At the r2SCAN level, the (11-2) surface of BeAl2Ta2O9 in Cc shows a surface energy σ of 1.3 J/m^2.

According to r²SCAN+rVV10, the (12-30) surface of LiGaGe6 in P61 (remark: perhaps lowered by a distortion) has a surface energy σ of 0.9 J/m^2.

According to r²SCAN+rVV10, a (210)-oriented surface of RbAsCl6 in F-43m has a surface energy σ of 0.2 J/m^2.

According to r²SCAN+rVV10, a (0001)-oriented surface of WB2S4 in R-3m has a surface energy σ of 0.2 J/m^2.

At the r2SCAN level, a (0001)-oriented surface of Au4BaK in P6/mmm shows a surface energy σ of 0.4 J/m^2.

According to r2SCAN, a (111)-oriented surface of Al5Zr2Si in C2/m has a surface energy σ of 1.7 J/m^2.

According to r²SCAN+rVV10, a (31-1)-oriented surface of alpha-VNaO3 in C2/c has a surface energy σ of 0.6 J/m^2.

According to r²SCAN+rVV10, the (111) surface of NdBiTe in P4/nmm has a surface energy σ of 0.7 J/m^2.

According to r2SCAN, a (001)-oriented surface of SnMg2GeP4 in I-4 (remark: may be polar) has a surface energy σ of 0.9 J/m^2.

At the r²SCAN+rVV10 level, a (111)-oriented surface of Mg2LiSbP in Cm shows a surface energy σ of 0.7 J/m^2.

According to r2SCAN, a (110)-oriented surface of W3Ta in Fm-3m has a surface energy σ of 3.4 J/m^2.

At the r²SCAN+rVV10 level, a (201)-oriented surface of pyrite IrTe2 shows a surface energy σ of 0.7 J/m^2.

According to r2SCAN, the (100) surface of Ag3Ge5P6 in I-43m has a surface energy σ of 0.9 J/m^2.

According to PBEsol, a (130)-oriented surface of Y5GeS4 in I4/m has a surface energy σ of 0.7 J/m^2.

At the r2SCAN level, the (100) surface of Fe3Cu in Fm-3m shows a surface energy σ of 2.3 J/m^2.

At the r2SCAN level, the (100) surface of Ge3P4 in Pnma shows a surface energy σ of 0.4 J/m^2.

According to r2SCAN, a (110)-oriented surface of AlCrSi in I4mm has a surface energy σ of 1.4 J/m^2.

According to r²SCAN+rVV10, a (100)-oriented surface of Co2NiCaO6 in Cmcm (no spin) has a surface energy σ of 2.0 J/m^2.

At the r²SCAN+rVV10 level, a (001)-oriented surface of NbTlSe3 in Pnma (another cut) shows a surface energy σ of 0.4 J/m^2.

According to r2SCAN, a (100)-oriented surface of SiTe2O8 in P-1 (remark: may be polar) has a surface energy σ of 1.3 J/m^2.

According to r²SCAN+rVV10, a (0001)-oriented surface of VO2H in R3m (remark: may be polar) has a surface energy σ of 0.6 J/m^2.

At the r²SCAN+rVV10 level, a (001)-oriented surface of HfEr2S5 in C2/m shows a surface energy σ of 0.5 J/m^2.

At the r²SCAN+rVV10 level, the (111) surface of Al4GeSe3S in P1 (remark: perhaps lowered by a distortion) shows a surface energy σ of 0.8 J/m^2.

According to r2SCAN, a (20-1)-oriented surface of PrK2SbS4 in C2 has a surface energy σ of 0.3 J/m^2.

At the r2SCAN level, a (331)-oriented surface of Cr2MgO4 in Fd-3m shows a surface energy σ of 2.2 J/m^2.

According to r2SCAN, a (100)-oriented surface of Ga3TlO6 in Cm (remark: may be polar) has a surface energy σ of 0.5 J/m^2.

According to r²SCAN+rVV10, a (131)-oriented surface of C49 TiSi2 has a surface energy σ of 1.9 J/m^2.

According to PBEsol, a (001)-oriented surface of Sc3TlKTe6 in C2 has a surface energy σ of 0.2 J/m^2.

According to r²SCAN+rVV10, a (3-1-21)-oriented surface of In6Cu3TlSiTe13 in R3 (remark: perhaps lowered by a distortion) has a surface energy σ of 0.5 J/m^2.

At the PBEsol level, a (20-21)-oriented surface of Sn4In in P6/mmm shows a surface energy σ of 0.5 J/m^2.

According to r²SCAN+rVV10, a (01-12)-oriented surface of BiTe4 in R-3m has a surface energy σ of 0.3 J/m^2.

According to r2SCAN, a (0001)-oriented surface of Ca3GeN3 in R-3 has a surface energy σ of 1.0 J/m^2.